The etch step (*O)2SiF(OH) + HF(g) → (*O)2SiF2 + H2O(g) (HF replacing OH) on α-quartz SiO2(0001) with 9.7 geminal silanols per nm² (1.44 nm² cell) was studied in r2SCAN+rVV10, where its Si-F distance at the transition state (a bond that the reaction forms) equals 2.16 Å, its O-H distance at the transition state (a bond that the reaction forms) equals 1.03 Å, its scissile F–H bond length in the transition structure equals 1.44 Å, its scissile Si–O bond length in the transition structure equals 1.69 Å and its lower bound on the wavenumber of the unstable (imaginary) mode at the TS equals 275 cm⁻¹.

the reaction CH3CNHCH3* → CH3CNHCH2* + H* on Rh(111) was studied in harmonic transition-state theory on optB88-vdW//rev-vdW-DF2 (remark: the same calculation in rev-vdW-DF2 missed its lab check on barriers), where its log10 of the rate constant of the forward reaction in s⁻¹ at 200 °C equals 4.1, its log10 of the rate constant of the forward reaction in s⁻¹ at 300 °C equals 5.6, its log10 of the rate constant of the forward reaction in s⁻¹ at 400 °C equals 6.6 and its log10 of the reverse rate coefficient in s⁻¹ per surface site at 300 °C, for unit coverages of the reacting species equals 5.7.

Within HSE06 on r2SCAN geometries, an O atom (bonded to 2 In and 1 Zn; 3.05 Å from the defect) at an O vacancy (charge 0; the missing O was bonded to 2 In and 1 Ga; nearest metals Ga at 1.5 Å, In at 1.8 Å, In at 2.4 Å, Zn at 3.2 Å and Zn at 3.2 Å) in amorphous InGaZnO4 cooled from the melt at 3 K/ps (remark: such values missed their lab check; a learned potential made the glass) is found to have a ¹⁷O quadrupolar coupling constant C_Q of 5.99 MHz.

dissociation of adsorbed CH4 into CH3* and H* on Al-terminated Al3Ta(110) was studied in r2SCAN+rVV10//rev-vdW-DF2 (remark: not checked against measurements), where its reaction energy with each species adsorbed separately equals 0.60 eV.

Within PBEsol on HSE06 geometries, the model's 5 O atoms bonded to two Ga and one Al in the amorphous InGa3Zn2O8 in a stack of a-Al2O3/a-InGa3Zn2O8 stack (remark: atoms' shifts narrowly missed their lab check; one small model of the interface) is found to have a site-averaged O 1s XPS binding energy shift from the mean peak position inside the amorphous InGa3Zn2O8 (initial-state approximation) of -0.25 eV, a minimum O 1s binding energy shift without final-state screening, measured from the average line inside the amorphous InGa3Zn2O8 of -0.75 eV and a max. initial-state O 1s BE shift (vs. mean BE inside the a-InGa3Zn2O8) of 0.32 eV.

Within DFT (r2SCAN), Ba-substituted polar orthorhombic HfO2 with Ba on 3.12% of cation sites and 1.56% of the O sites vacant to compensate it ((001) film at -3% biaxial strain, one quasi-random Hf31BaO63 cell, uniform polarization reversal with oxygen crossing the cation planes, through Pbcm) (remark: the same calculation in r2SCAN+rVV10 missed its lab check; real films switch at far lower fields) is found to have an intrinsic Ec from the steepest slope of the path (forward) of 21.6 MV/cm and a homogeneous-switching coercive field from the path's steepest slope, backward of 19.4 MV/cm.

Within r2SCAN+rVV10, the ligand transfer F* + Al(CH3)3 → CH3* + AlF(CH3)2, which hands CH3 to a top Al atom (originally bonded to 5 F) on α-AlF3 (11-20) (1.39 nm² cell) (remark: not checked against measurements) is found to have an initial-state adsorption energy E_ads (negative values indicate binding) of -2.09 eV, a ΔE (separated reactants → separated products) of -0.30 eV, a reaction energy from the separated reactants to the adsorbed products, before desorption of -2.21 eV and a desorption energy (E_des) of the gas-phase product of 1.91 eV.

A Si atom (bonded to 2 O at 1.60 to 1.61 Å and 2 N at 1.73 to 1.86 Å; 2.2 Å from the defect's centre; 2.0 Å into the amorphous Si4O5N2 from the interface) at interstitial H (charge +1; at the interface) in a stack of Si4O5N2/Si(001) was studied in hybrid DFT (HSE06) (remark: one small model of the interface), where its IAO atomic charge of silicon in the electronic ground state equals 1.68 e.

fcc-Al(111)/rs-TiN(111)/fcc-Al(111) with an Ti-terminated, 7-atomic-layer TiN film (listed from the bottom up, strained by up to 3.7%, close-packed rows parallel, the two leads twinned) was studied in DFT (r2SCAN) (remark: an idealized interface), where its electrons lost per unit area by the lower Al (Bader analysis, negative if gained) equals -5.5 e/nm², its σ_Bader(TiN) equals 10.8 e/nm² and its Bader charge transfer per unit area, top Al (positive when this Al donates electrons) equals -5.3 e/nm².

the reaction IrCp(CO)2(g) + 5/4 NH3(g) → Ir(s) + 3/4 CpH(g) + 5/4 HCN(g) + 2 CO(g) + 3/2 H2(g) was studied in RPBE//rev-vdW-DF2 (remark: this method missed its lab check, putting depositions too far uphill), where its ΔE_rxn (electronic) equals 3.61 eV, its Gibbs free energy of reaction at 200 °C and 1 bar partial pressure of each gas equals 0.94 eV, its Gibbs free energy of reaction at 300 °C and 1 bar partial pressure of each gas equals 0.48 eV and its Gibbs free energy of reaction at 400 °C and 1 bar partial pressure of each gas equals 0.03 eV.

Within DFT (r2SCAN), an O atom (bonded to 3 In and 1 Zn; 3.86 Å from the defect) at interstitial H (charge +1; as a hydroxyl; nearest metals In at 2.6 Å, In at 2.7 Å, In at 2.7 Å, Ga at 2.9 Å and In at 3.0 Å) in amorphous In-Ga-Zn oxide (In:Ga:Zn = 10:1:1) (remark: such values missed their lab check; a learned potential made the glass) is found to have a ¹⁷O quadrupolar coupling constant C_Q of -1.96 MHz and an electric field gradient asymmetry parameter of 0.72.

A surface Ru atom (bonded to 2 H, O and 9 Ru; 1.1 Å below the adsorbate-free surface's top heavy atom) beside reacted SiH4 (split into SiH2 (on Ru) and 2 × H (on Ru)) on (0001) face of ruthenium with 25% of its hcp hollows filled by oxygen in a 2×2 superstructure (coverage 0.99 per nm²) was studied in RPBE ΔSCF on r2SCAN+rVV10 geometries (remark: its lab check passed, but had no case like this; other products may be lower), where its Ru 3d5/2 binding energy (referenced to the Fermi level, calibrated to one measured line) equals 279.98 eV and its ΔEB(Ru 3d5/2) relative to the substrate line equals -0.02 eV.

the reaction SiOCH(CH2N(CH3)2)(CH3)* → dmap* + Si* on Ni/Si-terminated NiSi(010) (axes b < a < c) (dmap: 1-dimethylamino-2-propoxide) was studied in r2SCAN+rVV10//rev-vdW-DF2 (remark: the same calculation in rev-vdW-DF2 missed its lab check), where its barrier height from the adsorbed reactant to the transition state equals 0.97 eV.

Within transition-state theory on optB88-vdW//r2SCAN+rVV10, the reaction MoCl4* + H2 → MoHCl3* + HCl on hydroxylated monoclinic ZrO2(-111), with 4.5 bridging OH per nm², carrying the product of MoCl5 → MoCl4* + Cl* (1.33 nm² cell, gas at 10 Pa) (remark: not checked against measurements; the precursor's own reaction is doubtful; the reference surface relaxed to a lower form; with estimated vibrations) is found to have an Arrhenius activation energy for desorption of the gaseous product at 250 °C of 0.29 eV and a log10 of the first-order rate constant for desorption of the gaseous product in s⁻¹ at 250 °C of 13.0.

Within rev-vdW-DF2//r2SCAN+rVV10, the reaction O-H* + MoCl5 → O-MoCl4* + HCl at a full inhibitor layer of ethanethiol (bound by EtSH + OH* → C2H5S* + H2O; 4.5 per nm²), less one molecule per cell, on amorphous Al2O3 with 7.2 OH per nm² (1.11 nm² cell) (remark: not checked against measurements; one patch of a glass that a learned potential made; the slab has a lower form) is found to have a ΔE‡ relative to the separated reactants of -0.54 eV, an activation energy Ea referenced to the adsorbed state of 0.75 eV, a transition-state destabilization by the inhibitor (positive if raised), inhibited minus uninhibited surface at their respective best sites of 0.47 eV, a reaction energy to the adsorbed products, relative to the separated reactants of -1.23 eV and a reaction energy between isolated reactants and isolated products of -1.01 eV.

Within rev-vdW-DF2, N2H4(ads) on (CH3)3CN-precovered Mo(110) with a (CH3)3CN areal density of 2.9 × 10^14 cm⁻² (1.75 nm² cell) is found to have a Bader charge on the adsorbate (net) of 0.02 e, an adsorption-induced work function change of -0.40 eV and a highest harmonic vibrational frequency of the adsorbate of 3319 cm⁻¹.